According to HSE06, a neutral Ni-on-Pt antisite (5-fold site) in Ca2Pt3NiGe4 [P-4m2] (30-atom cell, from the pure elements) (remark: doubtful: it includes the strain energy of another functional's geometry) has a defect formation energy of 0.89 eV.

At the mBEEF level, a neutral zinc-site vacancy (VZn) in ScZn2 [P6/mmm] (Sc-rich limit, 36-atom supercell) (remark: doubtful: it includes the strain energy of another functional's geometry) shows a defect formation energy of 1.15 eV.

According to HSE06+D3(BJ), a neutral selenium-site vacancy (VSe) (site 1 of 5) in HfSeTe [P1] (30-atom cell, chemical potentials of the pure elements) (remark: doubtful: it includes the strain energy of another functional's geometry) has a defect formation energy of 4.64 eV.

At the PBEsol level, a neutral Sn-on-Ti antisite in TiNbZnSn [Pmmm] (32-atom cell, from the pure elements) shows a defect formation energy of 1.53 eV.

According to r²SCAN+rVV10, a neutral Si vacancy in Pd4Ni2Ge2Si [Amm2] (36-atom cell, from the pure elements) has a defect formation energy of 3.49 eV.

At the r2SCAN level, a neutral Ni vacancy (site 2 of 2) in CoNi2CuAl4 [P4mm] (32-atom cell, from the pure elements) shows a defect formation energy of 1.19 eV.

At the PBEsol level, a neutral tin-site vacancy (VSn) in UNi4Sn [F-43m] (24-atom cell, chemical potentials of the pure elements) shows a defect formation energy of 0.40 eV.

At the PBEsol level, a neutral aluminum-site vacancy (VAl) (next to 9 Al and 2 Ru) in RuRhAl12 [Amm2] (28-atom cell, chemical potentials of the pure elements) shows a defect formation energy of 1.03 eV.